First-principles data

At the PW91 level, monoclinic BaSrHfTiO6 (space group Cm) (remark: doubtful: it includes the strain energy of another functional's geometry) shows a mixing energy relative to BaSrTi2O6 and BaSrHf2O6 in the Imm2 structure of 9.392 meV/atom.